Q: What does DFT (r2SCAN) give for a Ga atom (bonded to 4 O; to 5 O without the defect; 3.88 Å from the defect) at interstitial H (charge -1; as H on metal; nearest metals Zn at 1.6 Å, In at 2.1 Å, Ga at 2.3 Å, Ga at 2.9 Å and Ga at 3.0 Å) in amorphous InGaZnO$_{4}$ cooled from the melt at 270 K/ps (remark: such values missed their lab check; a learned potential made the glass; usually not the lowest form at this charge)?
A: The C_Q (e²qQ/h) of ⁷¹Ga is 19.1 MHz and the asymmetry parameter η of the electric field gradient tensor is 0.11.